Calculated properties

crystal	symmetry	functional	shear modulus of elasticity [GPa]	modulus of elasticity in tension [GPa]
Al₅Ti₂Sc	No. 139	r2SCAN meta-GGA	81	193
GdCl₃	No. 63	r2SCAN meta-GGA	13	32
Ag16Sn7OsSe16S8	Pm	r²SCAN+rVV10	11	30
Sc₄C₂Br₅	No. 12	r²SCAN+rVV10	27	67
Sc₁₆O₁₅	No. 166	r²SCAN+rVV10	102	258
Nb₂C	No. 164	r²SCAN+rVV10	96	254
TaTi₇N₈	No. 225	r2SCAN meta-GGA	199	489
GaMg₂CuSe₄	No. 121	r2SCAN meta-GGA	22	59